## Na₂MgSeS in I2₁2₁2₁, orthorhombic
LDA results
remark: doubtful: it includes the strain energy of another functional's geometry
energy of mixing from Na2MgSe2 and Na2MgS2 in the P-4m2 structure: 0.109 meV/atom